Computed values

Compound; Space group; Method; Result
monoclinic C7H4IN; P2_1/c, No. 14; r2SCAN+rVV10; "number of electrons in occupied 2p states per C atom 2.8; occupied C 2p band centre relative to the VBM -4.74 eV; number of electrons in occupied 1s states per H atom 0.7; occupied H 1s band centre relative to the VBM -5.80 eV; number of electrons in occupied 2p states per N atom 3.5; occupied N 2p band centre relative to the VBM -3.20 eV"
tetragonal AlZn2La5; I4/mcm, No. 140; r2SCAN meta-GGA; "number of electrons in occupied 3p states per Al atom 2.1; DOS-weighted average of E − EF over occupied Al 3p states -1.22 eV"
tetragonal CuPd6Pa; P4/mmm, No. 123; r2SCAN meta-GGA; "number of electrons in occupied 3d states per Cu atom 9.8; DOS-weighted average of E − EF over occupied Cu 3d states -1.96 eV"
monoclinic Ga9Ni3Sc2; C2/c, No. 15; r2SCAN meta-GGA; "number of electrons in occupied 3d states per Sc atom 2.0; DOS-weighted average of E − EF over occupied Sc 3d states -2.52 eV; number of electrons in occupied 3d states per Ni atom 8.9; DOS-weighted average of E − EF over occupied Ni 3d states -2.76 eV; number of electrons in occupied 4s states per Ga atom 1.1; DOS-weighted average of E − EF over occupied Ga 4s states -7.29 eV"
monoclinic Ag2ICl6; C2/c, No. 15; r2SCAN+rVV10; "number of electrons in occupied 4d states per Ag atom 9.7; DOS-weighted average of E − EF over occupied Ag 4d states -2.94 eV; number of electrons in occupied 5p states per I atom 4.0; number of electrons in occupied 3p states per Cl atom 5.4; DOS-weighted average of E − EF over occupied Cl 3p states -2.67 eV"
monoclinic InSc2Tl3Se6; C2/m, No. 12; r2SCAN+rVV10; "number of electrons in occupied 5p states per In atom 1.6; number of electrons in occupied 4p states per Se atom 4.7; occupied Se 4p band centre relative to the VBM -2.93 eV"
tetragonal AuAgPdFe; P4mm, No. 99; r2SCAN meta-GGA; "number of electrons in occupied 3d states per Fe atom 6.5; DOS-weighted average of E − EF over occupied Fe 3d states -3.37 eV; number of electrons in occupied 4d states per Pd atom 9.4; DOS-weighted average of E − EF over occupied Pd 4d states -2.97 eV; number of electrons in occupied 4d states per Ag atom 9.9; DOS-weighted average of E − EF over occupied Ag 4d states -4.58 eV"
monoclinic PaBa3Na2S6; C2/m, No. 12; r2SCAN+rVV10; "number of electrons in occupied 5p states per Ba atom 6.0; occupied Ba 5p band centre relative to the VBM -13.69 eV; number of electrons in occupied 6d states per Pa atom 2.4; number of electrons in occupied 5f states per Pa atom 1.8; occupied Pa 5f band centre relative to the VBM -1.17 eV; number of electrons in occupied 3p states per S atom 5.1"
C7H7Br; P21; r2SCAN+rVV10; "number of electrons in occupied 2p states per C atom 3.1; number of electrons in occupied 1s states per H atom 0.7; occupied H 1s band centre relative to the VBM -5.67 eV; number of electrons in occupied 4p states per Br atom 5.2; occupied Br 4p band centre relative to the VBM -1.88 eV"
tetragonal BiCaBa; P4/nmm, No. 129; r2SCAN+rVV10; "number of electrons in occupied 5p states per Ba atom 6.0; DOS-weighted average of E − EF over occupied Ba 5p states -14.55 eV; number of electrons in occupied 6s states per Bi atom 1.8; DOS-weighted average of E − EF over occupied Bi 6s states -10.82 eV; number of electrons in occupied 6p states per Bi atom 4.8; DOS-weighted average of E − EF over occupied Bi 6p states -2.35 eV"
Nb4Mn2In5; P2/m; r2SCAN meta-GGA; "number of electrons in occupied 5p states per In atom 2.1; DOS-weighted average of E − EF over occupied In 5p states -3.39 eV"
orthorhombic Zn3PtLa2; Pmm2, No. 25; r2SCAN meta-GGA; "number of electrons in occupied 5d states per La atom 2.5; DOS-weighted average of E − EF over occupied La 5d states -2.24 eV; number of electrons in occupied 4f states per La atom 0.2; DOS-weighted average of E − EF over occupied La 4f states -1.68 eV; number of electrons in occupied 5d states per Pt atom 9.1; DOS-weighted average of E − EF over occupied Pt 5d states -3.36 eV"